Computed values

| compound | space group | system | functional | remark | formation energy [eV] |
|---|---|---|---|---|---|
| Ba₄Au₅Ge₃ | Cm, #8 | point defect Au_Ge× (next to 2 Au and 1 Ge), 36-atom cell, from the pure elements | WC | doubtful: it includes the strain energy of another functional's geometry | 0.49 |
| Ni₃In₇ | Im3̄m, #229 | point defect V_In× (4-fold site), 40-atom cell, Ni-rich | r2SCAN meta-GGA | - | 1.63 |